Calculated properties

gaseous La(NH2)(NMe2)2, name: amidobis(dimethylamido)lanthanum by binary-encounter-Bethe (BEB) theory on Hartree-Fock orbitals with an ωB97M-V threshold (remark: not checked against measurements) => total electron-impact ionization cross section at 50 eV 22.9 Å², total electron-impact ionization cross section at 70 eV 24.2 Å², total electron-impact ionization cross section at 100 eV 23.6 Å², total electron-impact ionization cross section at 200 eV 18.7 Å², total electron-impact ionization cross section at 500 eV 10.9 Å², total electron-impact ionization cross section at 1000 eV 6.61 Å²
gaseous Y(allyl)3, name: tris(allyl)yttrium by binary-encounter-Bethe (BEB) theory on G0W0 levels//ωB97X-D3(BJ) (remark: not checked against measurements) => total electron-impact ionization cross section at 50 eV 29.3 Å², total electron-impact ionization cross section at 70 eV 30.4 Å², total electron-impact ionization cross section at 100 eV 29.1 Å², total electron-impact ionization cross section at 200 eV 22.6 Å², total electron-impact ionization cross section at 500 eV 13.0 Å², total electron-impact ionization cross section at 1000 eV 7.83 Å²
gaseous VCl, name: vanadium monochloride by binary-encounter-Bethe (BEB) theory on G0W0 levels//ωB97X-D3(BJ) (remark: not checked against measurements) => total electron-impact ionization cross section at 50 eV 8.44 Å², total electron-impact ionization cross section at 70 eV 8.68 Å², total electron-impact ionization cross section at 100 eV 8.35 Å², total electron-impact ionization cross section at 200 eV 6.64 Å², total electron-impact ionization cross section at 500 eV 3.95 Å², total electron-impact ionization cross section at 1000 eV 2.41 Å²
gaseous MgCl(NEtMe), name: chloro(ethylmethylamido)magnesium by binary-encounter-Bethe (BEB) theory on G0W0 levels//ωB97X-D3(BJ) (remark: not checked against measurements) => total electron-impact ionization cross section at 50 eV 17.1 Å², total electron-impact ionization cross section at 70 eV 17.7 Å², total electron-impact ionization cross section at 100 eV 17.0 Å², total electron-impact ionization cross section at 200 eV 13.1 Å², total electron-impact ionization cross section at 500 eV 7.53 Å², total electron-impact ionization cross section at 1000 eV 4.52 Å²
gaseous Zr(NMe2), name: (dimethylamido)zirconium by binary-encounter-Bethe (BEB) theory on G0W0 levels//ωB97X-D3(BJ) (remark: not checked against measurements; a ground state's spin is unsure) => total electron-impact ionization cross section at 50 eV 15.9 Å², total electron-impact ionization cross section at 70 eV 15.9 Å², total electron-impact ionization cross section at 100 eV 14.9 Å², total electron-impact ionization cross section at 200 eV 11.3 Å², total electron-impact ionization cross section at 500 eV 6.44 Å², total electron-impact ionization cross section at 1000 eV 3.87 Å²
gaseous Ru(vtms)(CO)3, name: tricarbonyl(vinyltrimethylsilane)ruthenium by binary-encounter-Bethe (BEB) theory on Hartree-Fock orbitals with an ωB97M-V threshold (remark: not checked against measurements) => total electron-impact ionization cross section at 50 eV 26.2 Å², total electron-impact ionization cross section at 70 eV 28.4 Å², total electron-impact ionization cross section at 100 eV 28.2 Å², total electron-impact ionization cross section at 200 eV 23.0 Å², total electron-impact ionization cross section at 500 eV 13.8 Å², total electron-impact ionization cross section at 1000 eV 8.46 Å²
gaseous W(CO)4(thf), name: tetracarbonyl(tetrahydrofuran)tungsten by binary-encounter-Bethe (BEB) theory on G0W0 levels//ωB97X-D3(BJ) (remark: not checked against measurements) => total electron-impact ionization cross section at 50 eV 29.2 Å², total electron-impact ionization cross section at 70 eV 31.4 Å², total electron-impact ionization cross section at 100 eV 31.1 Å², total electron-impact ionization cross section at 200 eV 25.5 Å², total electron-impact ionization cross section at 500 eV 15.4 Å², total electron-impact ionization cross section at 1000 eV 9.41 Å²
gaseous HfBr2, name: hafnium dibromide by binary-encounter-Bethe (BEB) theory on G0W0 levels//ωB97X-D3(BJ) (remark: not checked against measurements; spin-contaminated) => total electron-impact ionization cross section at 50 eV 13.9 Å², total electron-impact ionization cross section at 70 eV 13.8 Å², total electron-impact ionization cross section at 100 eV 12.8 Å², total electron-impact ionization cross section at 200 eV 9.46 Å², total electron-impact ionization cross section at 500 eV 5.28 Å², total electron-impact ionization cross section at 1000 eV 3.14 Å²
gaseous Al(OH)(Me-amd)2, name: bis(N,N'-dimethylacetamidinato)(hydroxo)aluminium by binary-encounter-Bethe (BEB) theory on Hartree-Fock orbitals with an ωB97M-V threshold (remark: not checked against measurements) => total electron-impact ionization cross section at 50 eV 30.3 Å², total electron-impact ionization cross section at 70 eV 32.6 Å², total electron-impact ionization cross section at 100 eV 32.1 Å², total electron-impact ionization cross section at 200 eV 25.8 Å², total electron-impact ionization cross section at 500 eV 15.3 Å², total electron-impact ionization cross section at 1000 eV 9.29 Å²
gaseous Au(PF3), name: (trifluorophosphine)gold by binary-encounter-Bethe (BEB) theory on G0W0 levels//ωB97X-D3(BJ) (remark: not checked against measurements) => total electron-impact ionization cross section at 50 eV 11.3 Å², total electron-impact ionization cross section at 70 eV 12.3 Å², total electron-impact ionization cross section at 100 eV 12.5 Å², total electron-impact ionization cross section at 200 eV 10.7 Å², total electron-impact ionization cross section at 500 eV 6.76 Å², total electron-impact ionization cross section at 1000 eV 4.23 Å²
gaseous Ru(iPrCp)2, name: bis(isopropylcyclopentadienyl)ruthenium by binary-encounter-Bethe (BEB) theory on G0W0 levels//ωB97X-D3(BJ) (remark: not checked against measurements) => total electron-impact ionization cross section at 50 eV 48.1 Å², total electron-impact ionization cross section at 70 eV 50.2 Å², total electron-impact ionization cross section at 100 eV 48.3 Å², total electron-impact ionization cross section at 200 eV 37.9 Å², total electron-impact ionization cross section at 500 eV 22.1 Å², total electron-impact ionization cross section at 1000 eV 13.3 Å²
gaseous W(OH)4, name: tetrahydroxotungsten by binary-encounter-Bethe (BEB) theory on G0W0 levels//ωB97X-D3(BJ) (remark: not checked against measurements) => total electron-impact ionization cross section at 50 eV 13.2 Å², total electron-impact ionization cross section at 70 eV 14.2 Å², total electron-impact ionization cross section at 100 eV 14.2 Å², total electron-impact ionization cross section at 200 eV 11.8 Å², total electron-impact ionization cross section at 500 eV 7.23 Å², total electron-impact ionization cross section at 1000 eV 4.46 Å²